DFT results

SCAN+rVV10 gives LaBiO2Te in I4mm a m$_{e}$* of 0.18 m_0.

r2SCAN meta-GGA predicts that Ba2RuH6 in Fm-3m has a m$_{e}$* of 1.11 m_0.

SCAN predicts that BiSbSTe$_{2}$ in P2/m, No. 10 (remark: doubtful: the gap is so narrow that the bands may be inverted) has a m$_{e}$* of 0.08 m_0.

DFT (PBEsol) gives SrMgNI in P6$_{3}$mc, No. 186 a m$_{e}$* of 0.20 m_0.

AK13 gives InAl$_{4}$P$_{3}$Bi$_{2}$ in R3m, No. 160 a m$_{e}$* of 0.18 m_0.

DFT (PBEsol) gives CsRhS$_{2}$ in R$\bar{3}$m, No. 166 a m$_{e}$* of 0.36 m_0.

DFT (PBEsol) predicts that Mg$_{4}$N$_{2}$BrI in R$\bar{3}$m, No. 166 has a m$_{e}$* of 0.17 m_0.

DFT (PBEsol) predicts that MgCd2ZnO4 in Pmm2 has a m$_{e}$* of 0.11 m_0.